SnGeSi8C10 (space group P1)
functional: WC
remark: doubtful: it includes the strain energy of another functional's geometry
energy of formation: -0.06 eV/atom

CSi3 (space group P3m1), (11-20) surface, 3.4 Å film
functional: PW91
remark: doubtful: it includes the strain energy of another functional's geometry
surface energy: 0.55 J/m2

B3 ZnO, (110) face, 9.7 Å film
functional: SevenNet-l3i5 (machine-learned potential)
surface energy: 0.89 J/m2

ZrSiO4 (space group Pmc21)
functional: MACE-MPA-0 (machine-learned potential)
energy of formation: -3.13 eV/atom
experiment: ZrSiO4 (zircon, I41/amd): formation enthalpy -2034.2 kJ/mol (298.15 K)

HfTaSi4 (space group C2/m)
functional: LAK
density of states within about 0.4 eV of the Fermi level: 0.353 states/eV per atom

Li4Mg3Hg (space group Im-3m)
functional: r²SCAN
bulk modulus: 30 GPa

WMo3S4Te4 (space group Pm)
functional: PBE+D3(BJ)
lattice constant a: 6.029 Å
lattice constant b: 3.307 Å
lattice constant c: 12.50 Å
β of the conventional cell: 95.75 °

Zr4TiN5 (space group R-3m), point defect S(N) (site 2 of 3), 20% S
functional: r²SCAN
lattice constant a: 3.235 Å
lattice constant c: 41.97 Å
mean distance from the doped site to its 6 nearest neighbours: 2.658 Å
change in volume per atom: 9.486 %

GeSiCSn (space group P3m1), point defect Sn(Ge)⁰, 36-atom cell
functional: PBEsol
density of states within about 0.4 eV of the Fermi level: 0.113 states/eV per atom

Lu2CoRu5B4 (space group Cmmm)
functional: PBE
density of states within about 0.4 eV of the Fermi level: 0.642 states/eV per atom

rutile VO2 (space group P42/mnm), (100) face, 6.9 Å film
functional: PBE+U
remark: doubtful: the cells may be in different spin or electronic states, so their differences needn't come from the stated change
density of states within about 0.2 eV of the Fermi level: 0.259 states/eV per atom

BiSbTe3 (space group R3m), two-dimensional crystal, 1 layer
functional: PBE+D3(BJ)
cleavage energy: 0.46 J/m2